DFT results

Q: What does LAK on r2SCAN geometries give for an O atom (bonded to 3 In at 2.06 to 2.15 Å) (the higher in coupling of 2 such) in amorphous indium gallium zinc oxide with an atomic ratio of In:Ga:Zn = 3:1:1 (defect-free, quenched sample 1) (remark: such values missed their lab check; a learned potential made the glass)?
A: The ¹⁷O quadrupole coupling C_Q (eQV_zz/h) is 3.92 MHz.